Calculated properties

compound & symmetry & system & method & remark & result \\
\hline
Ta$_{4}$Mo & - & (100)-cut slab, ~11 Å slab cut parallel to {210} of the cubic parent structure, with Nb occupying the outermost Ta sites & PBEsol & - & mean distance to the nearest neighbour 2.703 Å; height between the outermost atoms 9.813 Å; distance from a replaced site to the nearest atom of the rest of the film 2.671 Å \\
Mg$_{2}$YPd$_{4}$Al(10$\bar{1}$0) & R$\bar{3}$m & slab thickness = 6.5 Å & r²SCAN & - & mean distance to the nearest neighbour 2.619 Å; distance between the film's outermost nuclei 5.407 Å; shortest distance between two atoms 2.445 Å \\
Y$_{3}$CoAl$_{3}$Sn$_{2}$(10$\bar{1}$0) & P$\bar{6}$2m & slab thickness = 18.6 Å & r²SCAN & - & mean distance to the nearest neighbour 2.736 Å; distance between the film's outermost nuclei 17.07 Å; shortest distance between two atoms 2.584 Å \\
BaGa$_{3}$Al & - & (100)-cut slab, t ≈ 11 Å, outermost Al atoms replaced with Sn & PBEsol & - & mean distance to the nearest neighbour 2.786 Å; height between the outermost atoms 9.486 Å; distance from a replaced site to the nearest atom of the rest of the film 2.731 Å \\
Ag2CdGeS4 & I-42m & (100) surface, 11.2 Å film & r²SCAN & - & mean distance to the nearest neighbour 2.309 Å; distance between the film's outermost nuclei 11.44 Å; shortest distance between two atoms 2.160 Å \\
TaMoN$_{2}$(11$\bar{2}$0) & P$\bar{3}$m1 & slab thickness = 7.2 Å & r²SCAN & - & mean distance to the nearest neighbour 2.118 Å; distance between the film's outermost nuclei 5.613 Å; shortest distance between two atoms 2.058 Å \\
Y2CrMoCSi2 & Cm & (010) surface, 5.6 Å film & r²SCAN & doubtful & mean distance to the nearest neighbour 2.240 Å; distance between the film's outermost nuclei 4.032 Å; shortest distance between two atoms 1.845 Å \\
Hf$_{2}$FeIn(110) & P4/mmm & slab thickness = 6.4 Å & r²SCAN & - & mean distance to the nearest neighbour 2.707 Å; distance between the film's outermost nuclei 4.483 Å; shortest distance between two atoms 2.518 Å \\
Be2Re & - & (10-10) film, about 11 Å thick, with Hf for the outermost Be & PBEsol & - & mean distance to the nearest neighbour 2.284 Å; height between the outermost atoms 11.43 Å; distance from a replaced site to the nearest atom of the rest of the film 2.619 Å \\
InAl2P2Sb & P3m1 & (11-20) surface, 8.1 Å film & r²SCAN & - & mean distance to the nearest neighbour 2.440 Å; distance between the film's outermost nuclei 7.699 Å; shortest distance between two atoms 2.318 Å \\
Ti$_{3}$Mo$_{2}$Al(110) & P4/mmm & slab thickness = 9.1 Å & r²SCAN & - & mean distance to the nearest neighbour 2.640 Å; distance between the film's outermost nuclei 7.130 Å; shortest distance between two atoms 2.572 Å \\
Au$_{4}$Cu$_{4}$In(100) & I4/m & slab thickness = 16.1 Å & r²SCAN & - & mean distance to the nearest neighbour 2.573 Å; distance between the film's outermost nuclei 14.82 Å; shortest distance between two atoms 2.488 Å \\
Ru$_{2}$Co$_{5}$ & - & (0001)-cut slab, ~14 Å slab cut parallel to {111} of the cubic parent structure, with Cu occupying the outermost Ru sites & PBEsol & - & mean distance to the nearest neighbour 2.444 Å; height between the outermost atoms 11.79 Å; distance from a replaced site to the nearest atom of the rest of the film 2.500 Å \\
MgCdS$_{2}$(010) & Pmc2$_{1}$ & slab thickness = 14.1 Å & HSE06 & - & mean distance to the nearest neighbour 2.448 Å; distance between the film's outermost nuclei 11.99 Å; shortest distance between two atoms 2.400 Å \\
Mn$_{2}$Fe$_{2}$Co(10$\bar{1}$1) & R$\bar{3}$m & slab thickness = 8.4 Å & PBEsol & doubtful & mean distance to the nearest neighbour 2.370 Å; distance between the film's outermost nuclei 7.994 Å; shortest distance between two atoms 2.328 Å \\
Au$_{2}$Cu$_{3}$(101) & I4/mmm & slab thickness = 9.0 Å & r²SCAN & - & mean distance to the nearest neighbour 2.547 Å; distance between the film's outermost nuclei 8.370 Å; shortest distance between two atoms 2.452 Å \\
YNiZnSi2 & I-4m2 & (100) surface, 7.8 Å film & r²SCAN & - & mean distance to the nearest neighbour 2.467 Å; distance between the film's outermost nuclei 6.514 Å; shortest distance between two atoms 2.308 Å \\
HfNiP(11$\bar{2}$0) & P6$_{3}$/mmc & slab thickness = 7.4 Å & r²SCAN & - & mean distance to the nearest neighbour 2.319 Å; distance between the film's outermost nuclei 5.760 Å; shortest distance between two atoms 2.098 Å \\
Cu8Si & I4/mmm & (101) surface, 13.1 Å film & r²SCAN & - & mean distance to the nearest neighbour 2.450 Å; distance between the film's outermost nuclei 11.73 Å; shortest distance between two atoms 2.376 Å \\
HfCu$_{2}$(10$\bar{1}$1) & P6/mmm & slab thickness = 11.2 Å & r²SCAN & - & mean distance to the nearest neighbour 2.498 Å; distance between the film's outermost nuclei 9.800 Å; shortest distance between two atoms 2.392 Å \\
SrMgZnGa$_{2}$(100) & I$\bar{4}$m2 & slab thickness = 4.4 Å & r²SCAN & - & mean distance to the nearest neighbour 2.680 Å; distance between the film's outermost nuclei 3.666 Å; shortest distance between two atoms 2.487 Å \\
HfTi3Pd2 & P4mm & (110) surface, 4.4 Å film & r²SCAN & - & mean distance to the nearest neighbour 2.610 Å; distance between the film's outermost nuclei 2.788 Å; shortest distance between two atoms 2.556 Å \\
UOs$_{2}$(10$\bar{1}$0) & P6$_{3}$/mmc & slab thickness = 9.3 Å & r²SCAN & - & mean distance to the nearest neighbour 2.544 Å; distance between the film's outermost nuclei 7.766 Å; shortest distance between two atoms 2.413 Å \\
WCo$_{8}$(001) & I4/mmm & slab thickness = 7.0 Å & PBEsol & - & mean distance to the nearest neighbour 2.384 Å; distance between the film's outermost nuclei 5.203 Å; shortest distance between two atoms 2.374 Å \\